Computed values

Q: What does DFT-r2SCAN give for Ba2Pt4InSn (P-3m1)?
A: The mean density of states in a window of roughly ±0.4 eV centred on EF is 0.418 states/eV per atom.

Task: estimate the DFT-HSE06 result for MAX-phase V2GaC(10-10) surface (t_film = 7.5 Å).
Answer: calculated band gap 0.0 eV

Q: What does GFN1-xTB (tight binding) give for a substitutional Si impurity at the In site in InB4P5 (Imm2) (1-in-5 replacement)?
A: The mean density of states in a window of roughly ±0.4 eV centred on EF is 0.144 states/eV per atom.

Q: What does DFT-PBEsol give for a substitutional Fe impurity at the Cu site (site 1 of 2) in Ag3Cu4 (R3) (1-in-16 replacement)?
A: The substitutional energy is 0.8 eV.